Q: What does r2SCAN ΔSCF on HSE06 geometries give for a Hf atom (bonded to 7 O at 2.00 to 2.80 Å; 4.0 Å from the defect's centre; 1.5 Å into the monoclinic HfO2 from the interface) at an O vacancy with added N (charge +3; 0.6 Å into the amorphous SiO2 from the interface) in a stack of m-HfO2(001)/a-SiO2 heterostructure (remark: atoms' shifts narrowly missed their lab check; one small model of the interface; includes a wider rearrangement of the stack; atoms move off their sites; the atoms were relaxed in a higher electronic state; the frozen core made Hf's shifts 21% too large in test molecules)?
A: The Hf 4f core-level shift relative to the mean binding energy inside the defect-free monoclinic HfO2 is 1.17 eV.

Task: estimate the HSE06 ΔSCF on r2SCAN geometries result for Hf on Si's site next to a vacancy of O in α-quartz SiO2 (P3221) (charge +2, atom: Hf with 6 O at 1.88 to 2.59 Å, part of the defect) (remark: such values missed their lab check, which had only other elements; an unsure alignment; the frozen core may make Hf's shifts 10 to 20% too large).
Answer: Hf 4f binding energy minus that of hafnium substituting for silicon in charge state 0 2.08 eV

Task: estimate the HSE06 ΔSCF on r2SCAN geometries result for a substitutional Sr impurity at the Hf site adjacent to an O vacancy defect in ordered Hf0.5Zr0.5O2 (Pc) (polar orthorhombic phase, Hf and Zr in alternate (001) planes, charge -2, on the O site with 2 Hf at 2.04 to 2.13 Å and 1 Zr at 2.17 Å, atom: Hf with 6 O at 2.03 to 2.24 Å, 2.2 Å from the defect) (remark: such values missed their lab check, which had only other elements; the frozen core may make Hf's shifts 10 to 20% too large).
Answer: binding-energy shift of the Hf 4f photoemission peak from its position in the defect-free material -1.03 eV

Q: What does PBEsol ΔSCF on r2SCAN geometries give for a Hf atom (bonded to 1 H at 2.04 Å and 6 O at 2.06 to 2.26 Å; bonded to the added H; 2.9 Å into the orthorhombic Hf0.5Zr0.5O2 from the electrode's outer plane that the polarization points towards) at interstitial H (1.4 Å outside the electrode's outer plane that the polarization points towards) in a stack of W(001)/o-Hf0.5Zr0.5O2/W(001) capacitor (remark: atoms' shifts narrowly missed their lab check; one small model of the interface; without the defect, a final state screened by an electron from the metal, up to 1 eV under the poorly screened one; a final state screened by an electron from the metal, up to 1 eV under the poorly screened one; the frozen core made Hf's shifts 21% too large in test molecules)?
A: The XPS binding-energy shift of Hf 4f from the same atom's defect-free value is 0.08 eV, the ΔEB^initial(Hf 4f) vs. the same atom without the defect is 0.08 eV and the Hf 4f ΔBE, final-state part (with defect minus without, same atom) is 0.00 eV.